Compound  Space group  Case  Method  Remark  Result
amorphous InGaO_x (In/Ga = 1/2)  -  Ga atom (neighbours O at 1.78, 1.82, 1.86 and 1.87 Å; nearest metal In at 3.04 Å), defect-free, quenched sample 8  DFT-r2SCAN  not checked against measurements; a learned potential made the glass  initial-state Ga 1s core-level shift (CLS) from the mean Ga binding energy in the defect-free film -0.45 eV
reaction HI* → H* + I* on Si-terminated PtSi(011) (axes b < a < c) precovered with 6.3 I per nm²  -  1.58 nm² cell  rev-vdW-DF2  this method missed its lab check on clean surfaces' barriers; the surface itself rearranges; the clean surface's value is doubtful  transition-state destabilisation relative to the clean surface, both energies referenced to the gas (positive = less stable) 0.84 eV
reaction of gaseous SiH<sub>2</sub>(OCH<sub>3</sub>)<sub>2</sub> with SiH<sub>4</sub> to give two molecules of SiH<sub>3</sub>OCH<sub>3</sub>  -  -  transition-state theory with Eckart tunneling on ωB97M-V//ωB97X-D3(BJ)  not checked against measurements; part of the path wasn't followed, so the barrier may be higher  log₁₀ reaction probability per collision (100 °C, high-pressure limit) -19.5; log₁₀ reaction probability per collision (200 °C, high-pressure limit) -16.3; log₁₀ reaction probability per collision (300 °C, high-pressure limit) -14.2; log₁₀ reaction probability per collision (400 °C, high-pressure limit) -12.7
wurtzite GaN  P63mc  B on Ga's site next to Li on Ga's site, charge -2, atom: B with 4 N at 1.55 to 1.71 Å, part of the defect  HSE06 ΔSCF on r2SCAN geometries  such values missed their lab check, which had only other elements  B 1s XPS chemical shift vs. B on the Ga site (q = 0) -1.01 eV
cubic SrTiO3 (Pm-3m) with F on 1.23% of the O sites (6.2×10²⁰ cm⁻³)  -  periodic array of neutral dopants, at the undoped r2SCAN lattice, no spin-orbit coupling  LAK on r2SCAN geometries  not checked against measurements; forms that distort the whole host were lower  number of free electrons per dopant atom 1
cubic BN  -  Fe-for-B substitution, charge 0, spin 5/2, about Td symmetry, nucleus: B with 4 N at 1.55 to 1.57 Å, 4.44 Å from the atom with the most spin, mean of 12 alike  DFT-HSE06  -  nuclear quadrupole coupling constant of ¹¹B -0.10 MHz; atomic spin population (Voronoi partitioning) 0.000 electrons
Ru(0001) surface with a monolayer of hydrogen adsorbed at fcc hollow sites  -  C atom (in a molecule with no bond to the surface; bonded to 3 H and Si; one of 2 alike) of intact adsorbed SiMe2(NMe2)2, coverage 0.99 per nm²  RPBE ΔSCF on r2SCAN+rVV10 geometries  not checked against measurements; at best metastable, as a reacted form is lower; the hole is probably overscreened in this small cell; a charge-transfer final state, so the main line may lie higher  work-function-corrected C 1s BE shift (adsorbate-free surface Φ added) relative to C bonded to 3 H and Si in gas-phase Me2Si(NMe2)2 -0.07 eV
supported 3-atom Fe cluster on hydroxylated m-HfO<sub>2</sub>(-111) bearing 2.3 terminal and 2.3 bridging OH groups per square nanometre  -  lowest form found, unreacted with the surface  rev-vdW-DF2  the same calculation in r2SCAN+rVV10 missed its lab check; rests on an intact structure that is metastable against reacting with the surface  binding energy per atom relative to isolated adatoms (positive = bound) 1.07 eV; per-atom energy with the bulk metal as zero 2.15 eV; E<sub>b</sub> = (E<sub>slab</sub> + n E<sub>atom</sub> − E<sub>cluster</sub>/slab)/n 2.88 eV
H interstitial near the amorphous HfO<sub>2</sub>/amorphous Al<sub>2</sub>O<sub>3</sub> interface  -  1.9 Å into the amorphous Al2O3 from interface 1, bonded to 1 O at charge +1, bonded to 2 Al at charge -1  DFT-HSE06  one site in one model; not converged with the cell's size; this method missed its lab check; includes rebonding  configuration coordinate displacement ΔQ for the +1/-1 transition 18.2 amu^½ Å
amorphous InGaZnO_x (In/Ga/Zn molar ratio 3/1/2)  -  In atom (bonded to 5 O; 3.95 Å from the defect) at interstitial H (charge -1; as a hydroxyl; nearest metals Ga at 2.4 Å, Ga at 2.5 Å, In at 2.6 Å, In at 2.7 Å and Zn at 3.2 Å)  LAK on r2SCAN geometries  such values missed their lab check, which had only other elements; a learned potential made the glass; it may ionize in a larger cell; metals trap two of the electrons, and in HSE06 such forms are almost never as stable as charge +1  C_Q (e²qQ/h) of ¹¹⁵In -82 MHz
hydroxylated α-Al2O3(0001), with 15.3 bridging OH per nm²  -  C atom (in a molecule with no bond to the surface; bonded to 2 H, N and C; one of 8 alike) of intact adsorbed Hf(NEt2)4, coverage 0.73 per nm²  PBEsol ΔSCF on r2SCAN+rVV10 geometries  not checked against measurements  core-level C 1s binding-energy shift (relative to C bonded to 2 H, N and C in gaseous Hf(NEt2)4, a mean over 8 such atoms) -0.78 eV
Cl-loss channel forming NbF<sub>4</sub>⁻ in DEA to gaseous NbF<sub>4</sub>Cl  -  -  CCSD(T)//ωB97X-D3(BJ)  not checked against measurements  reaction threshold energy from thermochemistry at 0 K 1.88 eV